DFT results

## CdZn3Te4 (Pmm2)
MN15 results
calculated band gap: 2.8 eV

## BaAg2SiSe4 (I-42m)
SCAN results
calculated band gap: 0.6 eV
experiment: band gap = 1.83 eV (tetragonal)

## LaNiB2 (Amm2)
r2SCAN meta-GGA results
calculated band gap: 0.0 eV

## silver bismuth sulfide (AgBiS2) (P-4m2), on the lattice of AgInS2
CAM-B3LYP results
calculated band gap: 3.2 eV
experiment: unstrained AgBiS2 (phase not stated): optical gap = 0.9 eV (reflectivity)